DFT results

## amorphous phase of InGaZnO4 (3 K/ps quench), O atom (bonded to 2 In and 1 Ga; 3.67 Å from the defect) at interstitial H (charge +1; as a hydroxyl; nearest metals Zn at 2.6 Å, Ga at 2.6 Å, Zn at 2.7 Å, In at 2.8 Å and In at 3.2 Å)
HSE06 on r²SCAN geometries results
remark: such values missed their lab check; a learned potential made the glass; includes a lasting rearrangement of the glass
¹⁷O quadrupolar coupling constant C_Q: 4.44 MHz

## amorphous In-Ga-Zn oxide (In:Ga:Zn = 5:1:3), O atom (bonded to 2 In and 1 Zn; to 3 In and 1 Zn without the defect; 2.76 Å from the defect) at an O vacancy (charge +2; the missing O was bonded to 3 In; nearest metals In at 2.3 Å, In at 2.6 Å, In at 2.6 Å, Zn at 2.9 Å and In at 2.9 Å)
r2SCAN results
remark: such values missed their lab check; a learned potential made the glass
¹⁷O quadrupolar coupling constant C_Q: 4.10 MHz
quadrupolar asymmetry parameter ηQ: 0.38

## amorphous In-Ga-Zn oxide (In:Ga:Zn = 1:2:1), O atom (bonded to 1 In, 1 Ga and 1 Zn; 2.58 Å from the defect) at an O vacancy (charge 0; the missing O was bonded to 1 In and 2 Ga; nearest metals In at 1.6 Å, Ga at 1.7 Å, Ga at 2.9 Å, In at 3.1 Å and Zn at 3.4 Å)
HSE06 on r²SCAN geometries results
remark: such values missed their lab check; a learned potential made the glass; includes a lasting rearrangement of the glass
¹⁷O quadrupolar coupling constant C_Q: 6.01 MHz

## a-In-Ga-O (cation ratio In:Ga = 1:1), O atom (bonded to 1 In and 3 Ga; 2.54 Å from the defect) at an O vacancy holding one H (charge -1; as H on metal; the missing O was bonded to 3 In and 1 Ga; nearest metals Ga at 1.7 Å, In at 1.8 Å, In at 2.5 Å, Ga at 3.6 Å and Ga at 3.7 Å)
r2SCAN results
remark: such values missed their lab check; a learned potential made the glass; metals trap two of the electrons, and in HSE06 such forms are almost never as stable as charge +1
¹⁷O quadrupolar coupling constant C_Q: -3.44 MHz
quadrupolar asymmetry parameter ηQ: 0.37

## amorphous phase of In-Ga-Zn-O with 2:2:1 cation stoichiometry, O atom (bonded to 1 In and 2 Ga; 3.38 Å from the defect) at interstitial H (charge -1; as H on metal; nearest metals In at 1.8 Å, Ga at 2.7 Å, In at 2.9 Å, Ga at 3.3 Å and Ga at 3.7 Å)
LAK on r²SCAN geometries results
remark: such values missed their lab check; a learned potential made the glass; usually not the lowest form at this charge; includes a lasting rearrangement of the glass
¹⁷O quadrupolar coupling constant C_Q: -4.65 MHz

## amorphous phase of In-Ga-Zn-O with 5:1:6 cation stoichiometry, O atom (bonded to 4 Zn; 2.62 Å from the defect) at an O vacancy (charge 0; the missing O was bonded to 1 In, 1 Ga and 2 Zn; nearest metals Ga at 1.7 Å, In at 1.8 Å, Zn at 1.9 Å, Zn at 2.8 Å and Zn at 2.9 Å)
r2SCAN results
remark: such values missed their lab check; a learned potential made the glass
¹⁷O quadrupolar coupling constant C_Q: -2.26 MHz
quadrupolar asymmetry parameter ηQ: 0.50

## amorphous In-Ga-Zn oxide (In:Ga:Zn = 3:1:2), O atom (bonded to 2 In and 2 Zn; 3.00 Å from the defect) at interstitial H (charge -1; as H on metal; nearest metals In at 1.7 Å, Zn at 2.4 Å, Zn at 2.4 Å, Zn at 2.5 Å and In at 2.8 Å)
LAK on r²SCAN geometries results
remark: such values missed their lab check; a learned potential made the glass; usually not the lowest form at this charge
¹⁷O quadrupolar coupling constant C_Q: -1.80 MHz

## amorphous phase of In-Ga-Zn-O with 1:1:4 cation stoichiometry, O atom (bonded to 2 In and 2 Zn; to 2 In and 1 Zn without the defect; 3.97 Å from the defect) at an O vacancy holding two H (charge +2; as one H on metal and a hydroxyl; the missing O was bonded to 2 Ga and 1 Zn; nearest metals Ga at 1.8 Å, Zn at 1.9 Å, Ga at 2.0 Å, Ga at 3.2 Å and Ga at 3.4 Å)
r2SCAN results
remark: such values missed their lab check; a learned potential made the glass
¹⁷O quadrupolar coupling constant C_Q: -2.13 MHz
quadrupolar asymmetry parameter ηQ: 0.70